First-principles data

* BiCo2F9 [P321], Cl substituting for F (next to 1 Co), 1 in 27: optPBE-vdW (remark: not the ground state; doubtful: it includes the strain energy of another functional's geometry) substitution energy 2.06 eV
* stannite-type HgCu2SiTe4, palladium incorporated on the copper sublattice, with 25% palladium: r2SCAN lattice constant a 6.136 Å, lattice constant c 12.02 Å, mean distance from the doped site to its 4 nearest neighbours 2.621 Å, change in volume per atom 0.934 %